Calculated properties

Calculations on the (010) surface of CdHgS2 (space group Pmc21) (14.3 Å film) with PBEsol yield a conduction band minimum below the vacuum level of 5.05 eV.

Calculations on Sc substituting for V in MoVSe2Te2 (space group P3m1) (1 in 4) with r2SCAN+rVV10 yield a DOS within ~0.4 eV of EF of 0.350 states/eV per atom, a spin polarization around the Fermi energy of 30.39 %, a total spin moment per cell of 4.212 μB and a largest atomic spin magnetic moment of 1.454 μB.

With r2SCAN+D3(BJ)-ATM, we obtain for a (0 0 1)-oriented surface of InGaAl2O6 (space group C2/c) (10.4 Å thick) a theoretical energy gap of 2.26 eV.

With HSE06, we obtain for Ir5Al6 (space group Immm) a theoretical energy gap of 0.00 eV.